compound & space group & system & method & remark & result \\
\hline
scandium sesquisulfide & No. 164 & calculated at 600 K & r²SCAN+rVV10 & - & grain-interior phonon thermal conductivity parallel to a at 100 nm grain size 3.6 W/m-K; intragranular κ$_{lat}$ along the b axis (grain size 100 nm) 3.6 W/m-K; grain-interior phonon thermal conductivity parallel to c at 100 nm grain size 0.57 W/m-K \\
Al$_{2}$CaSrSi$_{2}$N$_{6}$ & No. 1 & - & r2SCAN & - & Raman shift of the strongest line 288 cm-1; integrated intensity of the strongest Raman line as a percentage of the total 20; differential Raman cross section per unit volume of the strongest line 28 ×10⁻⁹ per cm per sr; summed Raman efficiency ΣS_i (all peaks) 140 ×10⁻⁹ per cm per sr; average electronic dielectric constant 4.48 \\
Mn6Si2B & P-62m & - & r2SCAN & - & Mn root mean square displacement (1D RMSD) at 298 K 0.065 Å; Si root mean square displacement (1D RMSD) at 298 K 0.070 Å; B root mean square displacement (1D RMSD) at 298 K 0.082 Å \\
Zn$_{3}$SeS$_{2}$ & No. 9 & - & HSE06 & - & high-frequency dielectric constant 5.44; optical index n 2.33; linear birefringence 0.002; sub-gap reflectivity R 0.160; optical polarizability 17.6 Å³ per formula unit \\
CrAlGa$_{2}$O$_{6}$ & No. 146 & - & r²SCAN+U and HSE06 & - & elastic stiffness C11 427 GPa; elastic stiffness C12 174 GPa; elastic stiffness C13 143 GPa; elastic stiffness C33 389 GPa; elastic stiffness C44 116 GPa; elastic stiffness C14 11.2 GPa \\
SnPd$_{2}$Y & No. 225 & - & PBEsol + SOC & - & ħω_p 4.3 eV; r.m.s. band velocity at the Fermi level 0.53 ×10⁶ m/s; ω$_{log}$ 4.4 meV; Allen–Dynes root-mean-square phonon frequency ω$_{2}$ 6.5 meV; EPC constant λ × second moment of the phonon energy ⟨ω²⟩ 60 meV²; energy below which phonons contribute 50% of the EPC constant λ 3.9 meV \\
CdInPSe & R3m & - & r²SCAN + SOC & The undoped crystal's own electrons and holes change the coefficient by 10 μV/K or more up to 10¹⁸ per cm³ at 900 K, and the second set's often at heavier doping and lower temperature too. Those values hang on the gap, and on giving electrons and holes the same relaxation time. r2SCAN usually makes a gap too narrow. HSE06 gives these bands a gap of 1.29 eV & undoped electrical conductivity over relaxation time at 600 K 0.00040 ×10¹⁸ per Ω m s; undoped electrical conductivity over relaxation time at 900 K 0.016 ×10¹⁸ per Ω m s \\
europium(II) tetraborate & No. 31 & - & r2SCAN & - & phonon free energy F$_{ph}$(50 K) 119 meV/atom; phonon free energy F$_{ph}$(100 K) 118 meV/atom; phonon free energy F$_{ph}$(200 K) 114 meV/atom; phonon free energy F$_{ph}$(298 K) 105 meV/atom; phonon free energy F$_{ph}$(600 K) 53 meV/atom; phonon free energy F$_{ph}$(1000 K) -63 meV/atom \\
Sc3SnC & Pm-3m & - & PBEsol + SOC & - & ħω_p 3.0 eV; r.m.s. band velocity at the Fermi level 0.35 ×10⁶ m/s; spin-summed Fermi-level DOS 0.51 per eV per atom; λ 0.17; transport e-ph coupling strength (λ$_{tr}$) 0.20; phonon energy at which the cumulative transport electron-phonon coupling reaches half its total 27 meV \\
SrTi(PO$_{4}$)$_{2}$ & C2/c & T/K = 600 & r2SCAN & - & median MFP of heat-carrying phonons 3.8 nm; median phonon group velocity (heat-carrying modes) 2.8 km s⁻¹; median lifetime of heat-carrying phonons 1.5 ps \\
Ba2SrRuO6 & I4/m & - & r2SCAN & - & phonon free energy F$_{ph}$(50 K) 50 meV/atom; phonon free energy F$_{ph}$(100 K) 46 meV/atom; phonon free energy F$_{ph}$(200 K) 31 meV/atom; phonon free energy F$_{ph}$(298 K) 7 meV/atom; phonon free energy F$_{ph}$(600 K) -107 meV/atom; phonon free energy F$_{ph}$(1000 K) -314 meV/atom \\
Pt$_{2}$PdMgO$_{6}$ & No. 65 & negative charge carriers (e⁻) & HSE06 + SOC & - & Seebeck coefficient (1e+18 cm⁻³ doping, 300 K) -623 μV K⁻¹; Seebeck coefficient (1e+19 cm⁻³ doping, 300 K) -425 μV K⁻¹; Seebeck coefficient (1e+20 cm⁻³ doping, 300 K) -234 μV K⁻¹; Seebeck coefficient (1e+21 cm⁻³ doping, 300 K) -106 μV K⁻¹ \\
Ba$_{3}$SbBO$_{3}$ & No. 194 & calculated at 300 K & r²SCAN+rVV10 & - & ω at 50% κ$_{ph}$ accumulation 43 cm-1; ω at 90% κ$_{ph}$ accumulation 119 cm-1 \\
AgP3Se6 & C2 & electrons & HSE06 + SOC & - & Seebeck coefficient (1e+18 cm⁻³ doping, 600 K) -587 μV K⁻¹; Seebeck coefficient (1e+19 cm⁻³ doping, 600 K) -391 μV K⁻¹; Seebeck coefficient (1e+20 cm⁻³ doping, 600 K) -209 μV K⁻¹; Seebeck coefficient (1e+21 cm⁻³ doping, 600 K) -81 μV K⁻¹ \\
GaMnCaSrO$_{5}$ & No. 5 & calculated at 600 K & r²SCAN+U & - & phonon thermal conductivity (κ$_{ph}$) 2.2 W/m-K; isotope-pure lattice thermal conductivity (LTC) 2.2 W/m-K; lattice contribution to the thermal conductivity with 100 nm grains 1.9 W/m-K; lattice heat diffusivity 0.72 mm²/s; isochoric heat capacity Cv 3.04 MJ/(m³ K); heat-capacity-weighted relative anharmonic linewidth (% of phonon frequency) 5.8 \\
Rb2Sr(SeO4)2 & R-3m & holes & HSE06 + SOC & The holes are so heavy that they may hop rather than move in bands, which the calculation assumes & Seebeck coefficient (1e+18 cm⁻³ doping, 900 K) 912 μV K⁻¹; Seebeck coefficient (1e+19 cm⁻³ doping, 900 K) 713 μV K⁻¹; Seebeck coefficient (1e+20 cm⁻³ doping, 900 K) 515 μV K⁻¹; Seebeck coefficient (1e+21 cm⁻³ doping, 900 K) 317 μV K⁻¹ \\
GaAl3P4 & P-43m & electrons & HSE06 + SOC & - & Seebeck coefficient (1e+18 cm⁻³ doping, 900 K) -640 μV K⁻¹; Seebeck coefficient (1e+19 cm⁻³ doping, 900 K) -442 μV K⁻¹; Seebeck coefficient (1e+20 cm⁻³ doping, 900 K) -250 μV K⁻¹; Seebeck coefficient (1e+21 cm⁻³ doping, 900 K) -101 μV K⁻¹ \\
RhScCa$_{3}$O$_{6}$ & No. 167 & - & r2SCAN & - & first moment of the normalized calcium partial phonon density of states 211 cm-1; first moment of the normalized scandium partial phonon density of states 303 cm-1; first moment of the normalized rhodium partial phonon density of states 268 cm-1; first moment of the normalized oxygen partial phonon density of states 404 cm-1 \\
Ti$_{3}$O$_{3}$N$_{2}$ & No. 63 & negative charge carriers (e⁻) & HSE06 + SOC & - & Seebeck coefficient (1e+18 cm⁻³ doping, 600 K) -670 μV K⁻¹; Seebeck coefficient (1e+19 cm⁻³ doping, 600 K) -472 μV K⁻¹; Seebeck coefficient (1e+20 cm⁻³ doping, 600 K) -279 μV K⁻¹; Seebeck coefficient (1e+21 cm⁻³ doping, 600 K) -114 μV K⁻¹ \\
CrY$_{3}$O$_{6}$ & No. 148 & - & r²SCAN+U & - & Y root mean square displacement (1D RMSD) at 0 K 0.034 Å; Cr root mean square displacement (1D RMSD) at 0 K 0.036 Å; O root mean square displacement (1D RMSD) at 0 K 0.054 Å \\
strontium uranate & No. 166 & - & HSE06 & - & high-frequency dielectric constant 4.88; optical index n 2.21; linear birefringence 0.208; sub-gap reflectivity R 0.142; optical polarizability 11.1 Å³ per formula unit \\
BaAu2 & P6/mmm & - & PBEsol + SOC & - & superconducting Tc (mu* = 0.10) 0.00 K; superconducting Tc (mu* = 0.16) 0.00 K \\
Sr$_{3}$BCNCl$_{2}$ & No. 62 & - & r2SCAN & - & high-frequency dielectric constant 3.92; ε$_{ionic}$ 5.81; optical index n 1.98; linear birefringence 0.206; sub-gap reflectivity R 0.108; optical polarizability 20.5 Å³ per formula unit \\
CuNa$_{2}$SbS$_{3}$ & No. 14 & - & r2SCAN & - & first moment of the normalized sodium partial phonon density of states 137 cm-1; first moment of the normalized copper partial phonon density of states 115 cm-1; first moment of the normalized antimony partial phonon density of states 127 cm-1; first moment of the normalized sulfur partial phonon density of states 216 cm-1 \\